Computed values

Crystal & Space group & Case & Method & Remark & Solution energy of Cu relative to bulk Cu and diamond [eV] \\
\hline
zirconium carbide (ZrC) & No. 225 & point defect Cu_C & PBEsol on r2SCAN geometries & not checked against measurements & 2.84 \\